Calculations on Al3GaN4 (P-43m) with CHGNet 0.3.0 (machine-learned potential) yield a mixing energy relative to GaN and AlN in the F-43m structure of -13.06 meV per atom.

With GGA-PBE, we obtain for AlGa3N4 (No. 215) a mixing energy relative to GaN and AlN in the F-43m structure of 1.999 meV per atom.